Simulation summary

Crystal & Space group & Method & net magnetization [μB/atom] \\
\hline
CsSnF3 & R3m & DFT-r2SCAN & 0.00 \\
intermetallic LiPtAl2 & Fm-3m & DFT-PBEsol & 0.00 \\
BePH & P4/nmm & DFT-r2SCAN & 0.00 \\
Tl3SrCl5 & Cm & r2SCAN+rVV10 & 0.00 \\
Cd3I5Br & Pmmn & r2SCAN+rVV10 & 0.00 \\
CsCl-type zirconium mononitride & - & DFT-r2SCAN & 0.13 \\
BeF2 (beryllium fluoride) & I-43m & r2SCAN+rVV10 & 0.00 \\
lithium magnesium nitride Li6Mg3N4 & P3m1 & DFT-r2SCAN & 0.00 \\
chalcopyrite lithium indium sulfide & I-42d & DFT-r2SCAN & 0.00 \\
LuAlB2O6 & C2/c & DFT-r2SCAN & 0.00 \\
rocksalt tin(II) sulfide & - & DFT-HSE06 & 0.00 \\
LuBiI3Br3 & R3 & r2SCAN+D4 & 0.00 \\